| Formula | Case | Functional | Remark | Zirconium 3d5/2 ionisation energy referred to the adsorbate-free surface's vacuum level after calibration against a single measured line [eV] |
|---|---|---|---|---|
| clean (1̄11) face of ZrO₂ in the monoclinic phase | surface Zr atom (bonded to 6 O, and to F of the adsorbate; 1.3 Å below the adsorbate-free surface's top heavy atom) beside reacted HF (split into F (on Zr) and H (on O)), 0.75 nm⁻² coverage | r2SCAN ΔSCF on r2SCAN+rVV10 geometries | its lab check passed, but had no case like this; its calibration, in a metal, may not carry over; other products may be lower; less sure for a transition metal in a compound | 186.87 |